First-principles data

amorphous oxide with a metal composition of In:Ga:Zn = 2:1:2, metal with a share of the trapped electrons at an O vacancy holding one H (charge -1; with two electrons trapped on metals) by r2SCAN meta-GGA (remark: such values missed their lab check; a learned potential made the glass; most sites may ionize in a larger cell; some sites aren't minima in HSE06; some sites include a lasting rearrangement of the glass; most sites are probably less stable than at charge +1) -> ⁷¹Ga nuclear quadrupole coupling constant C_Q (mean absolute value, 8 sites with Ga in that position) 24.0 MHz, lowest gallium-71 quadrupolar coupling magnitude C_Q across 8 sites where the atom is gallium 15.3 MHz, max abs(C_Q) of ⁷¹Ga for 8 sites with Ga as that atom 28.5 MHz, 1σ scatter in the magnitude of C_Q(⁷¹Ga) over 8 sites occupied by Ga 4.5 MHz
amorphous gallium zinc oxide with an atomic Ga:Zn ratio of 1:1, metal with a share of the trapped electrons at interstitial H (charge -1; with two electrons trapped on metals) by r2SCAN meta-GGA (remark: such values missed their lab check; a learned potential made the glass; some sites may ionize in a larger cell; most sites include a lasting rearrangement of the glass) -> ⁷¹Ga nuclear quadrupole coupling constant C_Q (mean absolute value, 38 sites with Ga in that position) 26.1 MHz, lowest gallium-71 quadrupolar coupling magnitude C_Q across 38 sites where the atom is gallium 10.1 MHz, max abs(C_Q) of ⁷¹Ga for 38 sites with Ga as that atom 42.1 MHz, 1σ scatter in the magnitude of C_Q(⁷¹Ga) over 38 sites occupied by Ga 7.0 MHz